Calculated properties

At the hybrid DFT (HSE06) level, Cd on Ga's site in GaAl3P4 (P-43m) (an ordered alloy) (remark: this charge state isn't settled) shows a nearest-neighbor Cd-P distance (charge state +1) of 2.49 Å, a distance of the Cd atom from the lattice site, charge +1 of 0.07 Å, a nearest-neighbor Cd-P distance (charge state 0) of 2.49 Å, a distance of the Cd atom from the lattice site, charge 0 of 0.06 Å, a nearest-neighbor Cd-P distance (charge state -1) of 2.51 Å and a distance of the Cd atom from the lattice site, charge -1 of 0.01 Å.
At the DD-RSH-CAM level, cadmium at the indium position in InAl₃P₄ (P4̄3m) (an ordered alloy) (remark: this charge state isn't settled) shows a nearest-neighbor Cd-P distance (charge state +1) of 2.51 Å, a distance of the Cd atom from the lattice site, charge +1 of 0.07 Å, a nearest-neighbor Cd-P distance (charge state 0) of 2.51 Å and a distance of the Cd atom from the lattice site, charge 0 of 0.05 Å.